Simulation summary

Formula & Case & Method & Remark & Reactive adsorption energy from the gas (negative if exothermic) [eV] \\
\hline
Sn(NMe2)4 adsorbed on α-cristobalite SiO2(101) with 2.4 OSiMe3 and 2.4 OH per nm² & coverage 0.61 per nm², reacted: split into SnC4H12N2 (unbound), C2H6N (on Si) and C3H9N (with CH3 from the surface, unbound), 2 Sn-N bonds opened & rev-vdW-DF2//r2SCAN+rVV10 & not checked against measurements; one of several forms of this termination; other products may be lower & -1.58 \\
Cl$_2$ on unpassivated InP(110) & coverage 0.68 per nm², reacted: split into Cl (on In) and Cl (on P), 1 Cl-Cl bond opened & HSE06-D3//r2SCAN+rVV10 & the same calculation in r2SCAN+rVV10 missed its lab check; other products may be lower & -3.42 \\
Si(100)-(2×1) with one F on each dimer atom and adsorbed Cl$_2$ & coverage 0.85 per nm², reacted: split into 2 × Cl (on Si), 1 Cl-Cl bond opened & ωB97M-V//r2SCAN+rVV10 & not checked against measurements; other products may be lower & -3.99 \\
CCl4 adsorbed on bare Cu(111) & coverage 1.14 per nm², reacted: split into CCl2 (on Cu) and 2 × Cl (on Cu), 2 C-Cl bonds opened & rev-vdW-DF2 & the same calculation in r2SCAN+rVV10 missed its lab check; other products may be lower & -1.22 \\
SiH$_2$Cl$_2$ bound to hydroxylated monoclinic ZrO$_2$(-111), areal density of bridging OH 4.5/nm² & coverage 0.75 per nm², reacted: split into SiH2 (on O) and 2 × Cl (on Zr), 2 Si-Cl bonds opened & r2SCAN+rVV10 & not checked against measurements; other products may be lower & -1.94 \\
adsorbed SiH$_2$Cl$_2$ on amorphous InGaZnO$_4$ at an OH coverage of 6.9 groups per nm² & coverage 0.86 per nm², reacted: split into SiH2Cl (on O) and Cl (on Ga), 1 Si-Cl bond opened & r2SCAN+rVV10 & not checked against measurements; one small patch, and a learned potential made the glass; the surface is metastable, as it has a lower form; other products may be lower & -2.19 \\
atomic N adsorbed on Si0.5Ge0.5(100)-(2×1), with one H on each dimer atom & coverage 0.82 per nm², reacted: NH (with H from the surface, on Si) & rev-vdW-DF2//r2SCAN+rVV10 & not checked against measurements; one random arrangement of the alloy; other products may be lower & -4.81 \\
GaMe3 adsorbed on bare β-Si3N4(0001) & coverage 0.67 per nm², reacted: split into Ga (on N) and 3 × CH3 (on Si), 3 Ga-C bonds opened & rev-vdW-DF2//r2SCAN+rVV10 & not checked against measurements; the surface is metastable, as it has a lower form & -6.53 \\
HfCp2Cl2 adsorbed on bare monoclinic WO3(001) & coverage 0.92 per nm², reacted: split into HfC10H10Cl (on O and W) and Cl (on W), 1 Hf-Cl bond opened & HSE06-D3//r2SCAN+rVV10 & not checked against measurements; other products may be lower & -1.56 \\
COS on the 0.25 ML hcp-O (2×2) precovered Ru(0001) surface & coverage 0.99 per nm², reacted: split into CO (on Ru) and S (on Ru), 1 S-C bond opened & vdW-DF2 & not checked against measurements; other products may be lower & -2.65 \\
iPrOH adsorbed on bare Ta(110) & coverage 0.81 per nm², reacted: split into C3H7O (on Ta) and H (on Ta), 1 O-H bond opened & vdW-DF2 & the same calculation in r2SCAN+rVV10 missed its lab check; other products may be lower & -3.07 \\
TiCl4 adsorbed on bare Ni(111) & coverage 1.20 per nm², reacted: split into TiCl3 (on Ni) and Cl (on Ni), 1 Ti-Cl bond opened & r2SCAN+rVV10 & this method missed its lab check; other products may be lower & -2.76 \\
H$_2$ adsorbed on a freestanding MoS$_2$ monolayer with one S vacancy per 16 top-layer S sites & coverage 0.72 per nm², reacted: split into 2 × H (on Mo), 1 H-H bond opened & RPBE-D3//r2SCAN+rVV10 & not checked against measurements; other products may be lower & -0.16 \\
acetic acid adsorbed on hydroxylated bixbyite Y2O3(111), with 3.1 bridging OH per nm² & coverage 0.52 per nm², reacted: split into C2H3O2 (on Y) and H (on O), 1 O-H bond opened & HSE06-D3//r2SCAN+rVV10 & not checked against measurements; other products may be lower & -2.77 \\
GeCl$_4$ adsorbate on the clean (110) surface of tungsten & coverage 0.88 per nm², reacted: split into GeCl (on W) and 3 × Cl (on W), 3 Ge-Cl bonds opened & vdW-DF2 & the same calculation in r2SCAN+rVV10 missed its lab check & -5.15 \\
AlCl₃ on fluorinated wurtzite ZnO(0001) (5.6 bridging F/nm²) & coverage 0.92 per nm², reacted: split into AlCl2 (on F and Zn) and Cl (on Zn), 1 Al-Cl bond opened & rev-vdW-DF2//r2SCAN+rVV10 & not checked against measurements; the slab has an unscreened polarization field; counts from the monomer, though the vapour can be largely dimers; other products may be lower & -3.73 \\
CF$_3$COOH on unpassivated Cu$_2$O(111) & coverage 0.81 per nm², reacted: split into C2O2F3 (on Cu) and H (on O), 1 O-H bond opened & HSE06-D3//r2SCAN+rVV10 & not checked against measurements; other products may be lower & -1.85 \\
SiHCl3 adsorbed on bare β-Ga2O3(010) & coverage 0.73 per nm², reacted: split into SiHCl2 (on Ga and O) and Cl (on Ga), 1 Si-Cl bond opened & ωB97M-V//r2SCAN+rVV10 & not checked against measurements; the surface is metastable, as it has a lower form; other products may be lower & -3.42 \\
TMSCl adsorbed on the clean Pt(111) surface & coverage 0.94 per nm², reacted: split into SiC3H9 (on Pt) and Cl (on Pt), 1 Si-Cl bond opened & vdW-DF2 & the same calculation in r2SCAN+rVV10 missed its lab check; other products may be lower & -0.73 \\
SiCl4 adsorbed on bare NiSi(010), in the setting Pnma, whose b is the shortest axis & coverage 0.89 per nm², reacted: split into SiCl3 (on Ni and Si) and Cl (on Si), 1 Si-Cl bond opened & vdW-DF2 & not checked against measurements; the thin slab distorts; the surface is metastable, as it has a lower form; other products may be lower & -1.42 \\
GaCl$_3$ adsorbate on the clean (0001) surface of cobalt & coverage 1.19 per nm², reacted: split into GaCl (on Co) and 2 × Cl (on Co), 2 Ga-Cl bonds opened & rev-vdW-DF2 & the same calculation in r2SCAN+rVV10 missed its lab check; counts from the monomer, though the vapour can be largely dimers; other products may be lower & -3.35 \\
SiI$_4$ on unpassivated RuAl(110) & coverage 1.00 per nm², reacted: split into SiI (on Ru) and 3 × I (on Ru), 3 I-Si bonds opened & r2SCAN+rVV10 & this method missed its lab check; other products may be lower & -7.06 \\
SiH2I2 adsorbed on bare Ge(100), with buckled dimers (p(2×2)) & coverage 0.78 per nm², reacted: split into SiH2I (on Ge) and I (on Ge), 1 I-Si bond opened & rev-vdW-DF2//r2SCAN+rVV10 & the same calculation in r2SCAN+rVV10 missed its lab check & -2.04 \\
SiH3(NMe2) adsorbed on bare monoclinic HfO2(001) & coverage 0.95 per nm², reacted: split into SiC2H8N (on Hf and O) and H (on Hf), 1 Si-H bond opened & RPBE-D3//r2SCAN+rVV10 & not checked against measurements; the surface is metastable, as it has a lower form; other products may be lower & -2.22 \\
adsorption system of MoF$_6$ on hydroxylated TiO$_2$(001) (anatase), 4.7 terminal OH nm^-2 & coverage 0.78 per nm², reacted: split into MoOF5 (with O from the surface, on Ti) and F (on Ti), 1 Mo-F bond opened & RPBE-D3//r2SCAN+rVV10 & not checked against measurements; the real surface's reconstruction is left out; other products may be lower & -1.67 \\
AlCl₃ on the fluorinated rutile GeO₂(110) surface carrying 5.6 terminal and 5.6 bridging F atoms per nm² & coverage 0.93 per nm², reacted: split into AlFCl2 (with F from the surface, on F) and Cl (on Ge), 1 Al-Cl bond opened & r2SCAN+rVV10 & not checked against measurements; depends on the slab's thickness; counts from the monomer, though the vapour can be largely dimers; other products may be lower & -1.06 \\
CF$_2$ adsorbed on θ-TaN(0001) terminated by a complete layer of NH at the sites of the next N & coverage 1.12 per nm², reacted: CHF2 (with H from the surface, on N) & vdW-DF2 & not checked against measurements; an idealized termination; other products may be lower & -2.83 \\
SiH$_3$(NiPr$_2$) adsorbate on the clean (111) surface of rhodium & coverage 1.01 per nm², reacted: split into SiC6H14N (on Rh) and 3 × H (on Rh), 3 Si-H bonds opened & rev-vdW-DF2 & the same calculation in r2SCAN+rVV10 missed its lab check; other products may be lower & -4.32 \\
SiH$_2$Cl$_2$ adsorbate on the clean (111) surface of palladium & coverage 0.95 per nm², reacted: split into SiCl2 (on Pd) and 2 × H (on Pd), 2 Si-H bonds opened & rev-vdW-DF2 & the same calculation in r2SCAN+rVV10 missed its lab check & -3.00 \\
HF on unpassivated NiO(100) & coverage 0.73 per nm², reacted: split into F (on Ni) and H (on O), 1 F-H bond opened & RPBE-D3//r2SCAN+rVV10 & not checked against measurements; no Hubbard U; other products may be lower & -0.49 \\
InMe3 adsorbed on Mo(110), with half a layer of O in threefold hollows (2×1) & coverage 0.89 per nm², reacted: split into InCH3 (on Mo) and 2 × CH3 (on Mo), 2 In-C bonds opened & rev-vdW-DF2 & not checked against measurements; other products may be lower & -2.01 \\
atomic N adsorbed on AlN(0001), with NH2 on three in four of the top Al atoms and NH3 on the rest & coverage 1.00 per nm², reacted: N2H2 (with NH2 from the surface, on Al) & HSE06-D3//r2SCAN+rVV10 & not checked against measurements; the slab has an unscreened polarization field; other products may be lower & -2.50 \\